Computed values

Formula & Case & Method & Remark & Relative energy of the transition state (zero: separated neutral site and HF gas molecule) [eV] \\
\hline
normal Hf-O bond near the interface of a-HfO₂ on a MoS₂ monolayer & 2.1 Å into the amorphous HfO2 from interface 1, total charge 0, reaction: Hf-O + HF → Hf-F + H-O & HISS & one path at one site in one model; a doubtful saddle; no saddle lies above both ends; not checked against measurements & 0.49 \\